Cu5 Ge1 (100) (space group C2/m), 15.3 Å thick film
functional: HSE12s
remark: doubtful: it includes the strain energy of another functional's geometry
γ$_{surf}$: 1.24 J/m²

La1 Ni2 P1 Sn1 (100) (space group P4/nmm), 8.5 Å thick film
functional: LDA
remark: doubtful: it includes the strain energy of another functional's geometry
γ$_{surf}$: 1.30 J/m²

Pt8Ni (space group I4/mmm), (100) surface, 12.3 Å film
functional: HSE06
remark: doubtful: it includes the strain energy of another functional's geometry
γ$_{surf}$: 1.88 J/m²

Fe2Co2Al7 (space group C2/m), (010) surface, 11.1 Å film
functional: PET-OMat-S (machine-learned potential)
γ$_{surf}$: 1.96 J/m²

Al2 Ni1 Pt1 (110) (space group Fm$\bar{3}$m), 6.3 Å thick film
functional: HSE06
remark: doubtful: it includes the strain energy of another functional's geometry
γ$_{surf}$: 1.42 J/m²

Ag3 Pt1 (010) (space group C2/m), 8.5 Å thick film
functional: r2SCAN+SOC
remark: doubtful: it includes the strain energy of another functional's geometry
γ$_{surf}$: 1.27 J/m²

Al3 Pt1 (100) (space group Pnma), 3.4 Å thick film
functional: LDA
remark: doubtful: it includes the strain energy of another functional's geometry
γ$_{surf}$: 1.31 J/m²

Ga1 Pt3 (101) (space group I4/mcm), 11.2 Å thick film
functional: r2SCAN+SOC
remark: doubtful: it includes the strain energy of another functional's geometry
γ$_{surf}$: 1.62 J/m²

Pb5 S1 Se2 Te2 (001) (space group Immm), 11.0 Å thick film
functional: HSE06
γ$_{surf}$: 0.49 J/m²

Cr1 Ta4 W1 (110) (space group P4/mmm), 4.5 Å thick film
functional: HSE06
remark: doubtful: it includes the strain energy of another functional's geometry
γ$_{surf}$: 2.89 J/m²

Ti2 V4 W3 (0001) (space group P$\bar{3}$m1), 8.0 Å thick film
functional: r2SCAN+D3(BJ)
remark: doubtful: it includes the strain energy of another functional's geometry
γ$_{surf}$: 3.57 J/m²

Pt2Pd4In (space group C2/m), (110) surface, 10.7 Å film
functional: r2SCAN+SOC
remark: doubtful: it includes the strain energy of another functional's geometry
γ$_{surf}$: 1.78 J/m²

Si1 Ta1 V1 (100) (space group P4/nmm), 5.3 Å thick film
functional: PET-OMat-S (machine-learned potential)
γ$_{surf}$: 2.73 J/m²

Cu1 Ge2 La2 Ni1 (11$\bar{2}$0) (space group P$\bar{6}$m2), 4.2 Å thick film
functional: SevenNet-l3i5 (machine-learned potential)
γ$_{surf}$: 1.13 J/m²

Ca2 Pd3 Sc1 (101) (space group P4/mmm), 9.6 Å thick film
functional: HSE06
remark: doubtful: it includes the strain energy of another functional's geometry
γ$_{surf}$: 1.16 J/m²

Mn4 P2 U1 (100) (space group P4$_2$/mnm), 3.5 Å thick film
functional: PBEsol+SOC
remark: doubtful
γ$_{surf}$: 2.68 J/m²

ilmenite-type ZnSnO$_3$ (10$\bar{1}$1), 4.4 Å thick film
functional: HSE06
γ$_{surf}$: 1.60 J/m²

Cu1 In3 Sr1 (100) (space group I4mm), 6.7 Å thick film
functional: PBEsol
γ$_{surf}$: 0.81 J/m²

Pb2 S3 Sn2 Te1 (100) (space group P$\bar{1}$), 6.9 Å thick film
functional: r²SCAN
remark: doubtful: the cells may differ in a second way, such as a distortion that only some of them made, so their differences needn't come from the stated change
γ$_{surf}$: 0.53 J/m²

AgAuCuSn (space group P21/m), (100) surface, 10.2 Å film
functional: r2SCAN+SOC
remark: doubtful: it includes the strain energy of another functional's geometry
γ$_{surf}$: 0.63 J/m²

Be2 Hg1 S4 Zn1 (010) (space group Cm), 5.5 Å thick film
functional: r²SCAN
γ$_{surf}$: 0.39 J/m²

Hg2 U1 (10$\bar{1}$0) (space group P6/mmm), 8.8 Å thick film
functional: r²SCAN
remark: doubtful: it includes the strain energy of another functional's geometry
γ$_{surf}$: 0.95 J/m²

IrSn4 (space group Ccce), (010) surface, 23.0 Å film
functional: HSE06
remark: doubtful: it includes the strain energy of another functional's geometry
γ$_{surf}$: 0.71 J/m²

Au1 Ni1 Ti2 (110) (space group P4mm), 8.9 Å thick film
functional: SevenNet-0 (machine-learned potential)
γ$_{surf}$: 1.26 J/m²